Computed values

rhombohedral AlCrO₃ (space group No. 155) by hybrid DFT (HSE06) => formation energy per atom -2.73 eV atom⁻¹
TiAsS2 (space group P-3m1) by DFT (r2SCAN) => formation energy per atom -1.12 eV atom⁻¹
monoclinic Hf₁₀PdC₈S₄ (space group No. 10) by DFT (r2SCAN) => shear modulus 70 GPa, Young modulus 184 GPa
tetragonal TaPt (space group No. 129), (110) facet by DFT (r2SCAN) => E_surf 2.14 J/m^2
WCo2Ir (space group Cmcm) by DFT (r2SCAN) => average volume per atom 12.6 Å^3/atom
orthorhombic ScInHfO₅ (space group No. 62) by hybrid DFT (HSE06) => magnetic moment 0.00 μB/atom
orthorhombic Y₃Ni₁₃Ru₂ (space group No. 65), (110) facet by DFT (r2SCAN) => vacuum work function 4.01 eV
Cs6Li5AlAs2Te2Se2 (space group Ibam) by G₀W₀@r²SCAN => theoretical G0W0 band gap 2.96 eV
monoclinic BiW₂O₇ (space group No. 13), compare: mixture by BEEF-vdW against the same mixture relaxed again => BEEF-vdW energy relative to the mixture of competing phases 50 meV atom⁻¹
trigonal MgMn₂P₂ (space group No. 164) by DFT (r2SCAN) => magnetic moment 0.00 μB/atom
hexagonal NiCo₂AsTe₂ (space group No. 194), NSP calculation by DFT (r2SCAN) => average volume per atom 18.2 Å^3/atom
orthorhombic Mg₂NiRhAs₂ (space group No. 31), (112) facet, NSP calculation by DFT (r2SCAN) => E_surf 0.89 J/m^2
monoclinic tritin tetroxide (space group No. 14) by r²SCAN+rVV10 => exfoliation energy 25.4 meV/Å²
monoclinic SrLaZnNbO₆ (space group No. 4) by hybrid DFT (HSE06) => formation energy per atom -2.86 eV atom⁻¹
monoclinic scandium(III) telluride (space group No. 12) by G₀W₀@r²SCAN => smallest direct energy gap from single-shot GW with r²SCAN orbitals and eigenvalues 1.85 eV, minimum direct gap minus fundamental gap from G0W0 on top of r2SCAN 0.78 eV
tetragonal Al₂PI₂Br (space group No. 122) by DFT (r2SCAN) => B0 18 GPa
orthorhombic ordered Ge₀.₅Si₀.₅ (space group No. 62) by vdW-DF3-opt2 => formation energy per atom 0.03 eV atom⁻¹
LaOs2Ge2 (space group I4/mmm) by DFT (r2SCAN) => shear modulus 69 GPa, Young modulus 177 GPa
triclinic K₂PbSnBr₂Cl₄ (space group No. 1), (100) facet by r²SCAN+rVV10 => E_surf 0.23 J/m^2
hexagonal BaHf₂N₃ (space group No. 194) by DFT (r2SCAN) => formation energy per atom -1.57 eV atom⁻¹
monoclinic Ca₅N₃ (space group No. 15) by r²SCAN+rVV10 => mass per unit volume 2.58 g cm⁻³, atomization energy per atom 4.07 eV atom⁻¹, electronic density of states at the Fermi level N(EF) 0.184 per eV per atom
NaZr6C2 (space group R-3m) by DFT (r2SCAN) (remark: the magnetic order is undecided) => largest atomic magnetic moment 0.14 Bohr magnetons, magnetisation μ0M 0.03 T, magnitude of the spin polarization at the Fermi level 9 %
Ti2Ir2PtZn (space group Cmmm) by DFT (r2SCAN) => average volume per atom 14.7 Å^3/atom
PbTiSnO6 (space group P-1) by r²SCAN+rVV10 => B0 184 GPa